crystal, space group, theory, electron effective mass [m₀]
AlGa3N4, Pm, GGA-PBE, 0.20
NbTaLi2O6, R-3, GGA-PBE, 0.63
6R-plumbous iodide, -, GGA-PBE, 0.34
InGaO3, C2/m, rSCAN, 0.21